Computed values

Formula  Functional  Transition-state P–F bond length for the bond being broken [Å]  ν_imag of the transition state (magnitude, slab frozen) [cm⁻¹]  net adsorbate charge at the transition state from Bader analysis [e]  Zero-point vibrational energy correction to the forward reaction barrier [eV]
decomposition of surface-bound PFO to surface-bound PO and fluorine adatom on Co(0001)  rev-vdW-DF2  2.35  173  -0.68  -0.04